CsScCdBr<sub>6</sub> in P312, with the lattice vectors of CsScCdCl<sub>6</sub> by r²SCAN => computed electronic band gap 3.5 eV
rock-salt BaO, under biaxial strain of +1% in the (110) plane by DD-r2SCANH => computed electronic band gap 4.2 eV [experiment: unstrained BaO (NaCl structure, Fm-3m): band gap = 3.98 eV (2 K, direct, at X)]